Calculated properties

Formula; Symmetry; Theory; Result
VMoRh; P4/nmm; r2SCAN meta-GGA; "V 3d partial density of states at the Fermi level per eV per V atom 0.59; Mo 4d partial density of states at the Fermi level per eV per Mo atom 0.28; Rh 4d partial density of states at the Fermi level per eV per Rh atom 0.51"
monoclinic Y-Ag-Zn compound YAg2Zn2; No. 12; r2SCAN meta-GGA; "Y 4d partial density of states at the Fermi level per eV per Y atom 0.81; Ag 4d partial density of states at the Fermi level per eV per Ag atom 0.040; Zn 3d partial density of states at the Fermi level per eV per Zn atom 0.005"
trigonal Pd-Pt-Ag compound PdPtAg; No. 156; r2SCAN meta-GGA; "Pd 4d partial density of states at the Fermi level per eV per Pd atom 1.59; Pt 5d partial density of states at the Fermi level per eV per Pt atom 1.10; Ag 4d partial density of states at the Fermi level per eV per Ag atom 0.12"
Sr2NiRh2; Cmce; r2SCAN meta-GGA; "Sr 4d partial density of states at the Fermi level per eV per Sr atom 0.13; Ni 3d partial density of states at the Fermi level per eV per Ni atom 0.61; Rh 4d partial density of states at the Fermi level per eV per Rh atom 0.67"
orthorhombic ordered LaGa2.5Al0.5; No. 38; r2SCAN meta-GGA; "La 5d partial density of states at the Fermi level per eV per La atom 0.43; La 4f partial density of states at the Fermi level per eV per La atom 0.075; Ga 4s partial density of states at the Fermi level per eV per Ga atom 0.019; Ga 4p partial density of states at the Fermi level per eV per Ga atom 0.21; Al 3p partial density of states at the Fermi level per eV per Al atom 0.21"
orthorhombic Y-Sc-Zn compound Y3ScZn2; No. 26; r2SCAN meta-GGA; "Y 4d partial density of states at the Fermi level per eV per Y atom 0.37; Sc 3d partial density of states at the Fermi level per eV per Sc atom 0.41; Zn 3d partial density of states at the Fermi level per eV per Zn atom 0.009"
rhombohedral strontium lanthanum iron oxide SrLaFe2O6; No. 155; r2SCAN+U; "Sr 4d partial density of states at the Fermi level per eV per Sr atom 0.002; La 5d partial density of states at the Fermi level per eV per La atom 0.004; La 4f partial density of states at the Fermi level per eV per La atom 0.004; Fe 3d partial density of states at the Fermi level per eV per Fe atom 0.12; O 2p partial density of states at the Fermi level per eV per O atom 0.13"
orthorhombic Cu2BSe3; No. 36; r2SCAN meta-GGA; "Cu 3d partial density of states at the Fermi level per eV per Cu atom 0.66; B 2p partial density of states at the Fermi level per eV per B atom 0.060; Se 4p partial density of states at the Fermi level per eV per Se atom 0.71"
orthorhombic V-Pd-Pt compound VPd2Pt5; No. 55; r2SCAN meta-GGA; "V 3d partial density of states at the Fermi level per eV per V atom 1.19; Pd 4d partial density of states at the Fermi level per eV per Pd atom 0.86; Pt 5d partial density of states at the Fermi level per eV per Pt atom 0.85"
monoclinic Cu-Ag compound Cu2Ag7; No. 12; r2SCAN meta-GGA; "Cu 3d partial density of states at the Fermi level per eV per Cu atom 0.087; Ag 4d partial density of states at the Fermi level per eV per Ag atom 0.039"
AgGa3Al3; P-1; r2SCAN meta-GGA; "Ag 4d partial density of states at the Fermi level per eV per Ag atom 0.078; Ga 4s partial density of states at the Fermi level per eV per Ga atom 0.13; Ga 4p partial density of states at the Fermi level per eV per Ga atom 0.23; Al 3p partial density of states at the Fermi level per eV per Al atom 0.23"
tetragonal RaSrPdO2F2; No. 107; r2SCAN meta-GGA; "Ra 6d partial density of states at the Fermi level per eV per Ra atom 0.027; Sr 4d partial density of states at the Fermi level per eV per Sr atom 0.025; Pd 4d partial density of states at the Fermi level per eV per Pd atom 0.87; O 2p partial density of states at the Fermi level per eV per O atom 0.40; F 2p partial density of states at the Fermi level per eV per F atom 0.005"